DFT results

With DFT (r2SCAN), we obtain for the (100) surface plane of Ca3InAs3 in Pnma, #62 (remark: on (100), nearest to As and Ca) an adsorption energy ΔE_ads of H2 dissociated into neighboring fragments, calculated with r2SCAN of 0.62 eV.